Computed values

Ca3Mg2Ga (#65) was studied in r2SCAN, where its reflectivity at 450 nm equals 59 %, its reflectivity at 550 nm equals 59 %, its reflectivity at 633 nm equals 60 % and its reflectivity at 650 nm equals 60 %. Ni6Be5B (#65) was studied in r2SCAN, where its reflectivity at 450 nm equals 50 %, its reflectivity at 550 nm equals 55 %, its reflectivity at 633 nm equals 55 % and its reflectivity at 650 nm equals 55 %. Sr2RhCu3Sn4 (P-4m2) was studied in r2SCAN, where its reflectivity at 450 nm equals 43 %, its reflectivity at 550 nm equals 55 %, its reflectivity at 633 nm equals 65 % and its reflectivity at 650 nm equals 66 %. Within r2SCAN, Ca3LaIr (#12) is found to have a reflectivity at 450 nm of 35 %, a reflectivity at 550 nm of 47 %, a reflectivity at 633 nm of 56 % and a reflectivity at 650 nm of 57 %. Within r2SCAN, Hf3Ru3Ge2Si (#189) is found to have a reflectivity at 450 nm of 49 %, a reflectivity at 550 nm of 51 %, a reflectivity at 633 nm of 50 % and a reflectivity at 650 nm of 49 %. Y2Co3Ga (P63/mmc) was studied in r2SCAN, where its reflectivity at 450 nm equals 55 %, its reflectivity at 550 nm equals 54 %, its reflectivity at 633 nm equals 59 % and its reflectivity at 650 nm equals 59 %. Mg2Au2Zn (P4/mbm) was studied in r2SCAN, where its reflectivity at 450 nm equals 78 %, its reflectivity at 550 nm equals 85 %, its reflectivity at 633 nm equals 89 % and its reflectivity at 650 nm equals 89 %. Within r2SCAN, La2AgAu3 (#69) is found to have a reflectivity at 450 nm of 48 %, a reflectivity at 550 nm of 52 %, a reflectivity at 633 nm of 64 % and a reflectivity at 650 nm of 68 %.